compound & symmetry & theory & remark & result & lab value \\
\hline
AgFePdF6 & P312 & r2SCAN+U & - & volume 14.4 Å³ per atom & - \\
BiCuS$_2$ & Cmc2$_1$ & r2SCAN+rVV10 & - & density 6.38 g/cm³; energy above competing phases 20 meV/atom; cohesive energy 3.56 eV/atom & BiCuS2 (emplectite, Pnma): density 6.38 g/cm³ (298 K) \\
UFeSi & Pnma & r2SCAN & the magnetic order is undecided & net magnetic moment 0.18 μB per atom & - \\
spinel zirconium(IV) nitride & - & PBE & - & net magnetic moment 0.00 μB per atom & - \\
La$_2$CI$_2$ & R$\bar{3}$m & r2SCAN+rVV10 & - & density 5.73 g/cm³; energy above competing phases 168 meV/atom; cohesive energy 4.91 eV/atom & - \\
RbCoO$_2$ & Cmcm & r2SCAN+rVV10 & - & energy above competing phases 36 meV/atom & - \\
Ag3Au3Sb2S6 & P1 & r2SCAN+rVV10 & - & formation energy -0.17 eV per atom & - \\
CePO4 & P21/m & r2SCAN+U & - & formation energy -3.29 eV per atom & CePO4 (monazite, P21/c): formation enthalpy -1978 kJ/mol (298 K) \\
Cs2P4O11 & C2 & r2SCAN & - & formation energy -2.33 eV per atom & - \\
hexagonal close-packed technetium(10$\bar{1}$0) surface & - & r2SCAN & - & work function 4.48 eV & Tc (P63/mmc): work function 4.88 eV (polycrystal) \\
MnWI5 & Ama2 & r2SCAN+U & - & largest atomic moment 4.51 μB; magnetisation 0.00 T; lead of parallel spins over the best other order -94 meV per magnetic atom & - \\
HfTaGe & I4/mmm & PBE & - & formation energy -0.56 eV per atom & - \\